formula; space group; system; theory; mean density of states in a window of roughly ±0.2 eV centred on E_F [states/eV per atom]; strain energy [meV/atom]; tension-positive uniaxial stress [GPa]
tungsten niobium oxide (WNbO4); #65; -1.5% axial strain along [010] at fixed cross-section; DFT (LDA); 0.459; 5.314; -10.47